Mg2Zn2S3Se (P1), P1 order with 50% unlike pairs / LAK (remark: doubtful: it includes the strain energy of another functional's geometry) / total energy with respect to the Cm configuration with 58% unlike-atom pairs 11.58 meV per atom
CdZnO₂ (No. 26), ordering with P1 symmetry, 67% of pairs unlike / MACE-MPA-0 (machine-learned potential) / total energy with respect to the Cm configuration with 58% unlike-atom pairs -15.00 meV per atom